1. oxygen vacancy, amorphous InGaZnO$_4$, 270 K/ps cooling, realization no. 4 of the 168-atom cell: DD-PBE0 + transition-state theory with r2SCAN prefactors (remark: a learned potential made the glass; not checked against measurements; corrected for the glass's own relaxation) log10 of the defect's diffusivity in cm²/s (at 100 °C, Fermi level at the conduction band minimum, with trapping at charge 0) -26.1, log10 of the defect's diffusivity in cm²/s (at 200 °C, Fermi level at the conduction band minimum, with trapping at charge 0) -20.9, log10 of the defect's diffusivity in cm²/s (at 300 °C, Fermi level at the conduction band minimum, with trapping at charge 0) -17.6, log10 of the defect's diffusivity in cm²/s (at 400 °C, Fermi level at the conduction band minimum, with trapping at charge 0) -15.2
2. diamond cubic Si [Fd$\bar{3}$m, #227], Hf$_\text{Si}$ defect, charge q = 0, with off-site relaxation of Hf: DFT (r2SCAN) distance from Hf to Si (the 3 nearest Si among the neighbors of Hf and of its starting site) 2.53 Å, stretching force constant between Hf and Si (the 3 nearest Si among the neighbors of Hf and of its starting site) 10.2 eV/Å², distance from Hf to Si (the 4th nearest Si among the neighbors of Hf and of its starting site) 2.79 Å, stretching force constant between Hf and Si (the 4th nearest Si among the neighbors of Hf and of its starting site) 4.4 eV/Å²
3. a 6-atom Al cluster on bare ZrN(100), unreacted with the surface: DFT-PBEsol (remark: the same calculation in r2SCAN+rVV10 missed its lab check) energy of the heaped or upright form less the flat-lying form 0.61 eV
4. atomic fluorine adsorbed on the clean (110) facet of Nb, θ = 0.81 nm⁻²: vdW-DF2 shortest bond from adsorbate F to surface Nb 2.30 Å
5. the gas-phase ion-pair formation e⁻ + SnCl2(OtBu) → SnCl(OtBu)⁺ + Cl⁻ + e⁻: PBE0-D3(BJ)//ωB97X-D3(BJ) (remark: not checked against measurements) thermochemical threshold energy at 0 K 7.19 eV
6. reaction 3 Mo(N(CH3)2)4(g) + SiH3CH3(g) → Mo3Si(s) + 12 CH3NCH2(g) + 7 H2(g) + CH4(g): ωB97M-V with measured sublimation enthalpies and rev-vdW-DF2's formation energy of the solid (remark: this method missed its lab check) reaction enthalpy at 298 K 4.07 eV
7. WSi2 [I4/mmm], free-standing 1.06 nm diameter [100] nanowire, 21 atoms per repeat, as W7Si14: DFT (r2SCAN) share of the bulk's bonds lost in the ideal cut (bonds of up to 3.13 Å) 25 %, share of undercoordinated atoms in the ideal cut 62 %
8. reaction of [Ti(OH)$_4$(H$_2$O)$_2$] with C$_2$H$_5$NO$_2$ in water to give [Ti(C$_2$H$_4$NO$_2$)(OH)$_3$(H$_2$O)] and 2 H$_2$O, ligand, in any protonation state: acetohydroxamate: ωB97M-V/SMD//B3LYP-D4 with 12 explicit outer waters (remark: not checked against measurements, and ωB97M-V/SMD's mean absolute error on binding constants is 1.8 log units) log10 of the equilibrium constant at 25 °C 11.5, standard Gibbs energy of reaction at 25 °C -65.8 kJ/mol
9. the gas-phase ion-pair formation e⁻ + LaMe3 → LaMe2⁺ + CH3⁻ + e⁻: r2SCAN-D4//ωB97X-D3(BJ) (remark: not checked against measurements) thermochemical threshold energy at 0 K 7.83 eV
10. Au_6 on Ru(0001)-(2×2)-O (0.25 ML, hcp sites), not reacted with the substrate: RPBE (remark: the same calculation in r2SCAN+rVV10 missed its lab check; a larger cell may hold a lower, longer shape) energy of the heaped or upright form less the flat-lying form -0.09 eV
11. Ga-doped wurtzite Al$_{0.75}$Sc$_{0.25}$N with Ga on 8.33% of cation sites, fully relaxed, one Al$_{32}$Sc$_{12}$Ga$_4$N$_{48}$ SQS, lowest unconstrained polarization switching pathway found for 48 f.u.: HSE06 on r2SCAN+rVV10 geometries (remark: not checked against measurements) switching barrier 72.1 meV per formula unit
12. wurtzite ZnO [P63mc], vacancy of Zn, charge -1, spin 1/2, about Cs symmetry, nucleus: Zn with 4 O at 1.96 to 1.98 Å, 3.56 Å from the atom with the most spin: hybrid DFT (HSE06) quadrupole coupling eQVzz/h of ⁶⁷Zn -2.24 MHz, field-gradient asymmetry η 0.10, net spin on the atom (in its Voronoi cell) -0.001 electrons, net p spin on the atom (in its PAW sphere) -0.001 electrons, net d spin on the atom (in its PAW sphere) 0.001 electrons
13. c-In$_2$O$_3$, nearest-neighbor Vac$_\text{In}$–H$_\text{i}$ pair, charge -1, spin 1/2, on the In site with 6 O at a mean 2.19 Å, about C1 symmetry, nucleus: O with 3 In at 2.18 to 2.29 Å, with the most spin: hybrid DFT (HSE06) (remark: this charge is never the stable one) net p spin on the atom (in its PAW sphere) 0.716 electrons
14. the gas-phase dissociative electron attachment e⁻ + SnCl3(NEt2) → SnCl3 + NEt2⁻: ωB97M-V//ωB97X-D3(BJ) (remark: not checked against measurements) thermochemical threshold energy at 0 K 1.87 eV
15. gas-phase dissociative ionization e⁻ + MoCl(NCMe)2 → Mo(NCMe)2⁺ + Cl + 2 e⁻, NCMe: acetonitrile: B2GP-PLYP-D3(BJ)//ωB97X-D3(BJ) (remark: not checked against measurements) thermochemical threshold energy at 0 K 8.28 eV
16. reaction Rh(CH2CHCH2)(CO)2(g) + 1/4 N2H4(g) → Rh(s) + CH3CHCH2(g) + 2 CO(g) + 1/4 N2(g): RPBE//rev-vdW-DF2 (remark: this method missed its lab check, putting depositions too far uphill) electronic reaction energy 0.66 eV, reaction free energy with each gas at 1 bar (200 °C) -0.83 eV, reaction free energy with each gas at 1 bar (300 °C) -1.11 eV, reaction free energy with each gas at 1 bar (400 °C) -1.39 eV
17. the gas-phase oxidative addition Ru(dmbd)(CO)2 + CH3CH2I → Ru(C2H5)(dmbd)I(CO)2, dmbd: 2,3-dimethylbutadiene: transition-state theory with Eckart tunneling on ωB97M-V//ωB97X-D3(BJ) (remark: this method missed its lab check on rates; may be far slower at low pressure; backside and radical paths weren't searched) log10 of the reaction probability per collision (100 °C, high-pressure limit) -14.7, log10 of the reaction probability per collision (200 °C, high-pressure limit) -13.0, log10 of the reaction probability per collision (300 °C, high-pressure limit) -11.9, log10 of the reaction probability per collision (400 °C, high-pressure limit) -11.1
18. amorphous SiO$_2$ slab with an areal density of 4.1 OH per nm², etch step (*O)SiF3 + HF(g) + H2O(g) → *OH + H2O(g) + SiF4(g) (HF breaking the last Si-O back bond, with H2O as the proton's relay; once the site has reacted with 1 HF), site with one Si atom initially bonded to three F (1.56, 1.57, 1.57 Å) and one O (1.59 Å), 1.45 nm² surface cell: rev-vdW-DF2//r2SCAN+rVV10 (remark: not checked against measurements; one patch of a glass that a learned potential made; one site of one small amorphous model; the surface is metastable, as it has a lower form) co-adsorption energy of both molecules before reaction (negative if bound) -1.28 eV, reaction energy (from the separated reactants to the separated products) -0.19 eV, reaction energy (from the separated reactants to the adsorbed products, before desorption) -0.96 eV, desorption energy of both gaseous products 0.77 eV
19. HfSiO4 on Si(001), O atom (bonded to 1 Si at 1.63 Å and 2 Hf at 2.05 to 2.19 Å; 5.9 Å into the amorphous HfSiO4 from the interface) in a stack: r2SCAN ΔSCF on HSE06 geometries (remark: atoms' shifts narrowly missed their lab check; one small model of the interface) core-level O 1s binding-energy shift (relative to the mean line inside the amorphous HfSiO4) 0.47 eV
20. single Cu adatom at an In-substituted A-type step of Cu(111), with every second edge atom replaced by In: RPBE (remark: the adatom is metastable, as it's lower once it enters or rearranges the surface; the added element's arrangement is assumed) energy at the step's foot relative to the terrace -0.531 eV
21. HF-induced splitting of Ge(SiH$_3$)$_2$(OH)-SiH$_3$ (SiGe model cluster) at its Ge–Si bond under aqueous conditions, direct mechanism with no adduct intermediate, 3 additional explicit waters, etchant concentration 1 mol/L: ωB97M-V/SMD//B3LYP-D4 (remark: this method missed its lab check) electronic energy of the reactant complex relative to the separated reactants -34.5 kJ/mol, electronic energy of the transition state relative to the separated reactants (Ge-F forms, Ge-Si breaks and 2 H transfers) 109.8 kJ/mol, electronic energy of the product complex relative to the separated reactants -57.0 kJ/mol
22. Al [Fm$\bar{3}$m, #225], cleavage fracture on a (111) plane decorated with Cd_Al substitutional defects, Cd at the cleaved surface after relaxation, Cd areal density 3.63 nm⁻², i.e. 1 per 4 in-plane primitive cells, uncharged cell, interlayer spacing 2.30 Å at the cut: DFT (r2SCAN) work function (of the face with Cd) 3.97 eV
23. near-interfacial O_i defect in an a-HfO$_2$/a-InGaZnO$_4$ stack, 1.8 Å into the amorphous HfO2 from interface 1, bonded to 3 Hf at charge +2, bonded to 1 Ga + 2 Hf + 1 In at charge -2: hybrid DFT (HSE06) (remark: one site in one model; the defect moves or rebonds away from this site) net spin moment (charge state -1) 1 μB, length of the O atom's shortest bond, to Hf (charge state -1) 2.068 Å, intrinsic atomic orbital (IAO) charge of the O atom (charge state -1) -0.81 e, largest Hirshfeld spin of one atom, on O (charge state -1) 0.50 μB
24. the gas-phase reaction HfBr3 → HfBr2 + Br: a collision-limit estimate on ωB97M(2)//PBE0-D3(BJ) (remark: not checked against measurements) log10 of an upper bound on the high-pressure rate constant in s⁻¹ (200 °C) -31.8, log10 of an upper bound on the high-pressure rate constant in s⁻¹ (300 °C) -23.4, log10 of an upper bound on the high-pressure rate constant in s⁻¹ (400 °C) -17.6
25. gas-phase dissociative ionization e⁻ + Ir(dmae) → Ir + dmae⁺ (rearranged) + 2 e⁻, dmae: 2-dimethylaminoethoxo: PBE0-D3(BJ)//ωB97X-D3(BJ) (remark: not checked against measurements) thermochemical threshold energy at 0 K 8.18 eV
26. non-crystalline In-Ga oxide of metal composition In:Ga = 1:5, Ga atom (bonded to 6 O at 1.88 to 2.15 Å), no defects, quench #1: r2SCAN with semicore states (remark: such values missed their lab check; a learned potential made the glass) quadrupole coupling C_Q of ⁷¹Ga 12.4 MHz
27. Y$_3$Os [Pnma, #62], at the r2SCAN equilibrium geometry, lattice constants ordered c < a < b: DFT-PBEsol ballistic conductance per area (across the (001) plane) 0.245 ×10¹⁵ S/m², ballistic conductance per area (across the (100) plane) 0.223 ×10¹⁵ S/m², ballistic conductance per area (across the (010) plane) 0.229 ×10¹⁵ S/m², ballistic conductance per area (across the (110) plane) 0.230 ×10¹⁵ S/m², ballistic conductance per area (across the (101) plane) 0.238 ×10¹⁵ S/m², ballistic conductance per area (across the (011) plane) 0.239 ×10¹⁵ S/m²
28. gas-phase reaction YCp3(NCMe) → YCp3 + MeCN, NCMe: acetonitrile: ωB97M(2)//PBE0-D3(BJ) (remark: not checked against measurements) bond dissociation enthalpy at 298 K 64.5 kJ/mol
29. the sublimation Cu2(C11H23N2O)2(s) → Cu2(C11H23N2O)2(g) (C11H23N2O has SMILES CC(C)N=C([N-]C(C)C)OC(C)(C)C), molecular crystal, space group Pbca, 4 formula units per primitive cell: rev-vdW-DF2 (remark: this method missed its lab check on differences between like compounds; this functional's sublimation energies depend on the pseudopotentials) static sublimation energy (no vibrations) 161.9 kJ/mol, sublimation enthalpy at 298 K 157.7 kJ/mol, energy to separate the crystal into unrelaxed molecules 176.4 kJ/mol, energy change of a free molecule on relaxing from its shape in the crystal -14.5 kJ/mol
30. the gas-phase dissociative ionization e⁻ + Al(SiH3)Cl → Al(SiH3)⁺ + Cl + 2 e⁻: CCSD(T)//ωB97X-D3(BJ) (remark: not checked against measurements) thermochemical threshold energy at 0 K 11.18 eV
31. amorphous Al2O3 on amorphous InGaZnO4, In atom (bonded to 3 O at 2.06 to 2.19 Å and 1 N at 2.16 Å; bonded to the added N; 1.0 Å into the amorphous Al2O3 from the interface) at an O vacancy with added N (charge -1; 2.6 Å into the amorphous Al2O3 from the interface) in a stack: PBEsol ΔSCF on HSE06 geometries (remark: atoms' shifts narrowly missed their lab check; one small model of the interface; includes a wider rearrangement of the stack) core-level In 3d binding-energy shift (relative to the same atom without the defect) 0.17 eV, initial-state part of the In 3d shift (relative to the same atom without the defect) 0.30 eV, final-state (screening) part of the In 3d shift (relative to the same atom without the defect) -0.13 eV
32. aluminum and niobium co-doped tetragonal-phase HfO$_2$ (P42/nmc), at 6.25% and 6.25% of cation sites, respectively, polar-phase (001) in-plane lattice, ε$_∥$ = +2%, this phase in its lowest-energy epitaxial orientation, single quasirandom Hf$_{28}$Al$_2$Nb$_2$O$_{64}$ supercell: DFT-PBEsol (remark: the same calculation in r2SCAN+rVV10 missed its lab check; the tetragonal cell is distorted, and is tetragonal only on average) mean static permittivity (at fixed strain) 23.5, static permittivity normal to the film (at fixed strain, with its fourfold axis in the film's plane) 26.7, lowest principal static permittivity (at fixed strain) 17.4, middle principal static permittivity (at fixed strain) 24.0, highest principal static permittivity (at fixed strain) 29.2